First-principles data

We ran r2SCAN on a NbVRu2(110) slab (P4/mmm, tetragonal) (thickness t = 6.2 Å) and found that its calculated band gap Eg is 0.00 eV.
We ran SOGGA on CaAuInGa (C2/m) and found that its calculated band gap Eg is 0.00 eV.
When a sheet of ordered Zr0.75Ti0.25Se0.5Te1.5 (P2/m, monoclinic) (2-layer-thick film) is calculated with MVS, the work function is 5.24 eV.
When a Cu2Ge3O8(110) slab (C2/m, monoclinic) (thickness t = 9.7 Å) is calculated with PBEsol (remark: not the ground state; doubtful: two programs disagree under PBEsol), the magnetic moment is 0.15 μB/atom.
When Co substituting for Cu (next to 8 Al and 2 Ru) in RuIrCu2Al8 (P422) (1 in 8) is calculated with PBEsol, the density of states within about 0.4 eV of the Fermi energy is 0.456 states/eV per atom.
When ordered Zr0.5Ti0.5SSe (C2/m, monoclinic) is calculated with BEEF-vdW, the density of states within about 0.4 eV of the Fermi energy is 0.380 states/eV per atom.
When Cd substituting for In (12-fold site) in Ag7Cu2In3 (Pm) (1 in 9) is calculated with PBEsol, the substitutional energy is 0.04 eV.
When Bi2In2GaSbSe9 (Cm, monoclinic) is calculated with r2SCAN+D3(BJ) (remark: doubtful: the cell and its end members may not have kept one structure), the E_mix (ref. Bi2In2Sb2Se9 and Bi2In2Ga2Se9, both C2/m) is 0.086 meV per atom.
We ran PBE0 on ordered Si0.5Ge0.375Sn0.125 (Amm2, orthorhombic) and found that its calculated widest gap in the density of states around EF is 0.974 eV and its calculated HOMO-LUMO gap is 0.974 eV.
When Sb at the Bi position (SbBi) in Pd3Bi2S2 (I2_13, cubic) (site fraction 1/8) is calculated with r2SCAN, the a-axis lattice constant is 8.376 Å, the mean dopant–neighbour distance over the 3 closest atoms is 2.699 Å and the volume change per atom is -0.543 %.
When neutral In on the Ca site (InCa) in Ca2Pt3InGa4 (P-4m2, tetragonal) (30-site supercell) is calculated with PBEsol, the density of states within about 0.4 eV of the Fermi energy is 0.439 states/eV per atom.
When N substituting for O (site 2 of 2) in a sheet of MoO2Cl2 (1 in 8) is calculated with r2SCAN, the electron affinity is 7.53 eV.
We ran PET-OMAD-S (machine-learned potential) on ordered In0.25Ga0.75As0.125P0.125Sb0.75 (Imm2, orthorhombic) and found that its incompressibility is 51 GPa.
When a neutral Ni vacancy (VNi) in Co3Ni (P6_3/mmc, hexagonal) (cobalt-rich, 24 atoms/cell) is calculated with r2SCAN, the E_f is 1.66 eV.
When Ge2Bi2S5 (P-3m1, trigonal) is calculated with LDA, the directional harmonic mean hole mass ⟨1/mh*⟩⁻¹ is 0.362 mₑ, the GH is 36.09 GPa, the aggregate Young's modulus Y (VRH) is 87.58 GPa, the elastic tensor component C11 is 118.2 GPa and the elastic tensor component C12 is 27.69 GPa.
When a neutral Se interstitial in W3MoS2Se6 (Cm) (24-atom cell) is calculated with r2SCAN+D3(BJ) (remark: doubtful: the cells may differ in a second way, such as a distortion that only some of them made, so their differences needn't come from the stated change), the maximum change in position of a host atom is 1.046 Å.
We ran optPBE-vdW on a neutral N vacancy (VN) (next to 3 Ga and 1 Y) in YGa6AlN8 (P-42m, tetragonal) (32-site supercell) and found that its calculated widest gap in the density of states around EF is 0.947 eV and its calculated HOMO-LUMO gap is 0.000 eV.
We ran PBEsol on Sr2Ga3 (Cmcm, orthorhombic) and found that its elastic Debye temperature θD is 265.3 K.
We ran HSE06 on Cs4HF2Br (Pmmm, orthorhombic) and found that its electron effective mass m* is 0.63 mₑ.
When Zr5Ru4Ni (P4/mmm, tetragonal) is calculated with r2SCAN+rVV10 (remark: doubtful: it includes the strain energy of another functional's geometry), the ΔHf is -0.63 eV atom⁻¹.
We ran r2SCAN+D3(BJ) on a HfTaCN(11-20) slab (P3m1, trigonal) (thickness t = 6.2 Å) and found that its E_surf is 3.61 J/m2.
We ran SCAN+rVV10 on the neutral Sc self-interstitial (Sc_i) in Sc6As5Se (C2/m, monoclinic) (36-site supercell) and found that its density of states within about 0.4 eV of the Fermi energy is 0.363 states/eV per atom.
When a neutral Zr vacancy (VZr) (next to 4 N and 2 O) in Zr5N5O2 (C2/m, monoclinic) (36-site supercell) is calculated with r2SCAN, the avg. 1NN radial relaxation around the defect (+ outward, − inward) is 0.131 Å and the maximum change in position of a host atom is 0.303 Å.
We ran r2SCAN on a ZrVAg(110) slab (P4/nmm, tetragonal) (thickness t = 8.6 Å) and found that its average nearest-neighbor distance ⟨dNN⟩ is 2.670 Å, its extent of the slab's atomic coordinates along the surface normal is 6.757 Å and its shortest interatomic distance d_min is 2.369 Å.